Simulation summary

[PBE+D3(BJ)] MoNbSe3S (P3m1): mass density = 6.407 g/cm³, mean NN distance = 2.520 Å, cell parameter a = 3.314 Å, lattice parameter c = 12.48 Å, ⟨dNN⟩ (Nb site, 6-fold coordination) = 2.575 Å
[PET-MAD-S 1.6 (machine-learned potential)] GaAlAs2 (P3m1): V/N = 22.9 A^3/atom
[PBEsol] AlIn3O6 (R3): me* = 0.20 mₑ
[PBE] GeSi3O8 (C2/m): harmonic mean of the directional hole effective masses = 1.299 mₑ
[r2SCAN] NbTa2ZrN4 (Cmmm): enthalpy of formation = -1.28 eV/atom
[PBE0] GaAl2Sb3 (I-4m2), +1% uniaxial strain along [001], other dimensions held: theoretical E_gap = 2.07 eV
[MACE-MPA-0 (machine-learned potential)] IrTiSr2O6 (I4/m) (remark: without LO-TO splitting): maximum zone-center phonon frequency (no LO-TO splitting) = 695 cm^-1
[PET-MAD-S 1.6 (machine-learned potential)] cubic strontium titanium trioxide, +1.6% uniaxial strain along [110], other dimensions held: energy difference ΔE with respect to the unstrained lattice = 3.004 meV per atom, tension-positive uniaxial stress = 4.981 GPa